First-principles data

| Compound | System | Method | Remark | Result |
|---|---|---|---|---|
| clean surface of HfO2 in the amorphous phase | C atom (in C5H7O2; bonded to H and 2 C) of reacted acetylacetone (enol) (split into C5H7O2 (on Hf) and H (on O)), adsorbed at a surface density of 0.84 × 10¹⁴ per cm² | PBEsol ΔSCF on r2SCAN+rVV10 geometries | its lab check passed, but had no case like this; one small patch, and a learned potential made the glass; other products may be lower | binding energy E_b of the carbon 1s level with respect to the vacuum level of the surface without adsorbates (calibrated to one measured line) 290.37 eV |
| β-Si3N4 (0001) with surface densities of 6.0 nm⁻² for NH2 and 6.0 nm⁻² for NH | C atom (in C8H20N3W; bonded to N and 3 C; one of 2 alike) of the adsorbed product of the step N-W(NtBu)2(NMe2)* + NH3 → N-W(NtBu)2(NH2)* + HNMe2 (earlier: W(NtBu)2(NMe2)2 binds at N-H and loses NMe2 as HNMe2), adsorbed at a surface density of 0.67 × 10¹⁴ per cm² | HSE06 ΔSCF on r2SCAN+rVV10 geometries | its lab check passed, but had no case like this; the product may have lower forms | binding energy E_b of the carbon 1s level with respect to the vacuum level of the surface without adsorbates (calibrated to one measured line) 290.24 eV |
| bare W(110) surface | C atom (in C8H24N4Ta; bonded to 3 H and N; one of 8 alike) of the adsorbed product of the step Ta(NMe2)5 → Ta(NMe2)4* + NMe2*, adsorbed at a surface density of 0.88 × 10¹⁴ per cm² | RPBE ΔSCF on r2SCAN+rVV10 geometries | its lab check passed, but had no case like this; the product may have lower forms | C 1s binding energy (referenced to the Fermi level, calibrated to one measured line) 285.68 eV |
| (101)-oriented α-cristobalite SiO2 with a single-silanol surface concentration of 4.9 × 10¹⁴ cm⁻² | C atom (in C4H13N2O3Si; bonded to 3 H and N; one of 4 alike) of the adsorbed product of the step O-SiH(NMe2)2* + O3 → O-Si(NMe2)2(OOOH)* (earlier: SiH(NMe2)3 binds at O-H and loses NMe2 as HNMe2), adsorbed at a surface density of 0.61 × 10¹⁴ per cm² | PBEsol ΔSCF on r2SCAN+rVV10 geometries | its lab check passed, but had no case like this; the product may have lower forms | binding energy E_b of the carbon 1s level with respect to the vacuum level of the surface without adsorbates (calibrated to one measured line) 291.12 eV |
| Ge(100)-(2×1), with one H on each dimer atom | C atom (in C2H5Zn; bonded to 3 H and C) of the adsorbed product of the step Ge-H* + ZnEt2 → Ge-ZnEt* + C2H6, coverage 0.78 per nm² | HSE06 ΔSCF on r2SCAN+rVV10 geometries | its lab check passed, but had no case like this; the product may have lower forms | binding energy E_b of the carbon 1s level with respect to the vacuum level of the surface without adsorbates (calibrated to one measured line) 289.24 eV |
| bare (111) surface of cubic bixbyite In2O3 | C atom (bonded to 3 H and C; C-C 1.51 Å) of intact adsorbed iPrOH, adsorbed at a surface density of 0.56 × 10¹⁴ per cm² | r2SCAN ΔSCF on r2SCAN+rVV10 geometries | - | binding energy E_b of the carbon 1s level with respect to the vacuum level of the surface without adsorbates (calibrated to one measured line) 290.43 eV |
| bare anatase TiO2(101) | C atom (bonded to 3 H and C; one of 3 alike) of intact adsorbed GaEt3, coverage 0.86 per nm² | HSE06 ΔSCF on r2SCAN+rVV10 geometries | its lab check passed, but had no case like this | binding energy E_b of the carbon 1s level with respect to the vacuum level of the surface without adsorbates (calibrated to one measured line) 289.56 eV |
| amorphous Al2O3 with 7.2 OH per nm² | C atom (bonded to 3 H and C; one of 6 alike) of intact adsorbed W(NtBu)2(NMe2)2, coverage 0.45 per nm² | r2SCAN ΔSCF on r2SCAN+rVV10 geometries | its lab check passed, but had no case like this; one small patch, and a learned potential made the glass; the surface is metastable, as it has a lower form; at best metastable, as a reacted form is lower | binding energy E_b of the carbon 1s level with respect to the vacuum level of the surface without adsorbates (calibrated to one measured line) 289.90 eV |
| Si(100)-(2×1) with the dangling bond of every dimer atom saturated by one Cl | C atom (in CH2; bonded to 2 H, and to 2 Si of the surface) of reacted CH2 (inserted into a surface Si-Si bond), adsorbed at a surface density of 0.85 × 10¹⁴ per cm² | r2SCAN ΔSCF on r2SCAN+rVV10 geometries | other products may be lower | binding energy E_b of the carbon 1s level with respect to the vacuum level of the surface without adsorbates (calibrated to one measured line) 289.08 eV |
| bare Ta(110) surface | C atom (in C6H18HfN3; bonded to 3 H and N; C-N 1.47 Å; one of 5 alike) of the adsorbed product of the step Hf(NMe2)4 → Hf(NMe2)3* + NMe2*, adsorbed at a surface density of 0.81 × 10¹⁴ per cm² | PBEsol ΔSCF on r2SCAN+rVV10 geometries | its lab check passed, but had no case like this; the product may have lower forms | C 1s binding energy (referenced to the Fermi level, calibrated to one measured line) 285.59 eV |
| bare Ir(111) | C atom (in C8H20N2Si; bonded to 3 H and C; one of 6 alike) of reacted SiH2(NHtBu)2 (split into C8H20N2Si (on Ir) and 2 × H (on Ir)), coverage 0.63 per nm² | PBEsol ΔSCF on r2SCAN+rVV10 geometries | its lab check passed, but had no case like this; other products may be lower; the hole is probably overscreened in this small cell; a charge-transfer final state, so the main line may lie higher | C 1s binding energy (referenced to the Fermi level, calibrated to one measured line) 284.70 eV |
| Ru(0001)-(2×2) with 0.25 ML of O in hcp sites | C atom (bonded to 3 H and C; C-C 1.53 Å; one of 3 alike) of intact adsorbed Hf(NEtMe)4, adsorbed at a surface density of 0.57 × 10¹⁴ per cm² | RPBE ΔSCF on r2SCAN+rVV10 geometries | its lab check passed, but had no case like this; the hole is probably overscreened in this small cell; a charge-transfer final state, so the main line may lie higher | C 1s binding energy (referenced to the Fermi level, calibrated to one measured line) 285.68 eV |
| hydroxylated monoclinic ZrO2(-111) surface (4.5 bridging OH/nm²) | C atom (bonded to H, 2 C and Pt; one of 3 alike) of intact adsorbed Pt(MeCp)Me3, adsorbed at a surface density of 0.75 × 10¹⁴ per cm² | HSE06 ΔSCF on r2SCAN+rVV10 geometries | its lab check passed, but had no case like this | binding energy E_b of the carbon 1s level with respect to the vacuum level of the surface without adsorbates (calibrated to one measured line) 289.49 eV |
| bare AlN (10-10) substrate | C atom (bonded to 2 F and C) of intact adsorbed hexafluorobutadiene, adsorbed at a surface density of 1.08 × 10¹⁴ per cm² | r2SCAN ΔSCF on r2SCAN+rVV10 geometries | its lab check passed, but had no case like this; at best metastable, as a reacted form is lower; less sure, as electrons probably drifted into a level that the hole pulls down | binding energy E_b of the carbon 1s level with respect to the vacuum level of the surface without adsorbates (calibrated to one measured line) 294.71 eV |